crystal  symmetry  system  theory  remark  defect formation energy [eV]
Hf₄N₅Zr  R3̄m, rhombohedral  neutral C interstitial, 30-atom supercell, elemental reference states  PBEsol  -  4.62
BiScSeTe2  -  neutral Se-on-Te antisite (next to 2 Bi and 1 Sc) in a sheet, 20-atom cell, from the pure elements  revTPSS  doubtful: it includes the strain energy of another functional's geometry  -0.46
NbS₈W₃  Pmm2, orthorhombic  neutral missing W atom (site 1 of 3), 24-atom supercell, elemental reference states  LDA  doubtful: it includes the strain energy of another functional's geometry  6.51
AlGaP₂  P4̄m2, tetragonal  neutral missing Ga atom, 32-atom supercell, elemental reference states  AM05  doubtful: it includes the strain energy of another functional's geometry  4.61
CdSeSnTe  R3m, rhombohedral  neutral missing Se atom, 28-atom supercell, elemental reference states  PET-OMat-S (machine-learned potential)  -  2.00
CoNi₃Si₈  Cmmm, orthorhombic  neutral N interstitial, 24-atom supercell, elemental reference states  r2SCAN  doubtful: it includes the strain energy of another functional's geometry  2.14
CCaN₂  R3̄m, rhombohedral  neutral Cu interstitial, 52-atom supercell, elemental reference states  r2SCAN  -  3.89
Ge₉Si  R3m, rhombohedral  neutral missing Ge atom (site 5 of 9), 40-atom cell, Si-rich growth conditions  PBEsol  -  2.08
AsGa₄Sb₃  P3m1, trigonal  neutral As on the Sb site (site 1 of 3), 32-atom supercell, elemental reference states  PET-OMat-S (machine-learned potential)  -  -0.29
cubic SrTiO3  Pm-3m  neutral Ti vacancy, 40-atom cell, from the pure elements  PET-OMat-S (machine-learned potential)  -  14.36
orthorhombic perovskite HfO₃Sr  Pnma, orthorhombic  neutral missing Sr atom, 40-atom supercell, elemental reference states  PBEsol  -  9.07
GaLaO₃  Imma, orthorhombic  neutral missing La atom, 30-atom supercell, elemental reference states  SevenNet-0 (machine-learned potential)  -  12.25
AlInN₅Sc₃  R3m, rhombohedral  neutral missing N atom (site 5 of 5), 30-atom supercell, elemental reference states  r2SCAN  doubtful: it includes the strain energy of another functional's geometry  3.97
Al₂O₃  R3m, rhombohedral  neutral missing Al atom (5-fold site), 35-atom cell, O-rich growth conditions  MACE-MPA-0 (machine-learned potential)  -  3.30
PTe₂TiZr  -  neutral missing Te atom (next to 3 Ti) in a sheet, 35-atom supercell, elemental reference states  PET-MAD-S 1.6 (machine-learned potential)  -  1.80
FeNi₆Pt  P4/mmm, tetragonal  neutral Fe on the Ni site (next to 8 Ni and 4 Pt), 32-atom supercell, elemental reference states  r2SCAN  doubtful: it includes the strain energy of another functional's geometry  -0.29
Ge₃Sn  R3m, rhombohedral  neutral H interstitial, 28-atom cell, Sn-rich growth conditions  rSCAN  doubtful: it includes the strain energy of another functional's geometry  1.23
Cl₁₂FeRb₄Sb  P4/mmm, tetragonal  neutral missing Cl atom (site 2 of 4), 36-atom supercell, elemental reference states  PBE  -  1.16
Al₂Ti  Cmmm, orthorhombic  neutral O interstitial, 36-atom cell, Al-rich growth conditions  PBEsol  -  -2.86
MgCd2O3  P-3m1  neutral Cd vacancy, 24-atom cell, from the pure elements  LDA  doubtful: it includes the strain energy of another functional's geometry  4.53
TaSiC2  P3m1  neutral Si-on-Ta antisite (site 1 of 3), 36-atom cell, from the pure elements  PBEsol  -  0.55
rock-salt SnP  Fm-3m  neutral H interstitial, 32-atom cell, from the pure elements  PBE  doubtful  0.79
H₂NbSc  Pmmm, orthorhombic  neutral H self-interstitial, 32-atom supercell, elemental reference states  PET-OMAD-S (machine-learned potential)  -  -0.81
AlSi₂Y₂  C2/m, monoclinic  neutral Al on the Y site, 35-atom supercell, elemental reference states  PBE  -  2.82